With MACE-MPA-0 (machine-learned potential), we obtain for Rb4Na2BiAs (C2/m) a transverse elastic wave velocity in the polycrystal of 1.369 km s⁻¹ and a Debye temperature ΘD from the average sound velocity of 130.0 K.

Calculations on In3Bi3Te2Se4 (P1) with DFT (PBEsol) yield a transverse elastic wave velocity in the polycrystal of 1.184 km s⁻¹ and a Debye temperature ΘD from the average sound velocity of 127.4 K.

Calculations on Cd2Ge2PBi2As (C2) with PET-OMat-S (machine-learned potential) yield a transverse elastic wave velocity in the polycrystal of 1.632 km s⁻¹ and a Debye temperature ΘD from the average sound velocity of 175.2 K.

With MACE-MPA-0 (machine-learned potential), we obtain for Fe3PdPtNi2 (P-1) a transverse elastic wave velocity in the polycrystal of 2.491 km s⁻¹ and a Debye temperature ΘD from the average sound velocity of 354.2 K.

Calculations on Sr2MoWO6 (C2/m) with PET-OMat-S (machine-learned potential) yield a transverse elastic wave velocity in the polycrystal of 2.501 km s⁻¹ and a Debye temperature ΘD from the average sound velocity of 351.5 K.

With PET-OMat-S (machine-learned potential), we obtain for Mo12CoIr3 (Fm-3) a transverse elastic wave velocity in the polycrystal of 2.623 km s⁻¹ and a Debye temperature ΘD from the average sound velocity of 354.5 K.

Calculations on Nb4Mo8IrRh3 (Cm) with PET-MAD-S 1.6 (machine-learned potential) yield a transverse elastic wave velocity in the polycrystal of 2.895 km s⁻¹ and a Debye temperature ΘD from the average sound velocity of 384.5 K.

Calculations on Mn2ZnAl (P4/mmm) with r2SCAN meta-GGA yield a transverse elastic wave velocity in the polycrystal of 3.280 km s⁻¹ and a Debye temperature ΘD from the average sound velocity of 452.4 K.